{"compound": "β-trisilicon tetranitride", "space_group": "P63/m", "system": "B_{Si}–H_{i} center, N↑ − N↓ equivalent to 1 μB at q = -1 and 0 μB at q = -2, higher-lying local minimum at q = -1", "method": "DD-r²SCAN", "remark": "it has rearranged away from the named sites; one charge is never the lowest (negative U); the pair isn't bound at some charges; such barriers missed their lab check, and real ones can be far lower", "classical electron-capture energy barrier from the crossing of the configuration-coordinate curves, initial charge -1 [eV]": 2.38, "Marcus hole-capture barrier, q = -2 [eV]": 0.84}
{"compound": "monoclinic hafnium dioxide", "space_group": "P21/c", "system": "Ti_{i}, total spin moment of 0 μB in the +4 charge state and 1 μB in the +3 charge state", "method": "r2SCAN", "remark": "the host also self-traps holes; such barriers missed their lab check, and real ones can be far lower", "classical hole trapping barrier from configuration-coordinate potential energy curves, defect charge +3 before capture [eV]": 0.04, "Marcus hole-capture barrier, q = +3 [eV]": 0.04}
{"compound": "elemental silicon-I", "system": "As_{Si}–Se_{Si} center, total spin moment of 0 μB in the +1 charge state and 1 μB in the 0 charge state", "method": "r2SCAN", "remark": "depends on the cell's size; from an extrapolated curve; such barriers missed their lab check, and real ones can be far lower", "classical electron-capture energy barrier from the crossing of the configuration-coordinate curves, initial charge +1 [eV]": 0.09}